Simulation summary

With optB88-vdW//r2SCAN+rVV10, we obtain for an inhibitor layer of benzaldehyde (bound by benzaldehyde → C7H5O* + ½ H2) on bare Ru(0001) (1.57 nm² cell) (remark: r2SCAN+rVV10 missed its lab check on layers' densities and losses) a saturation coverage, until sites run out or further molecules gain over 2.0 eV less than the first of 2.5 molecules per nm².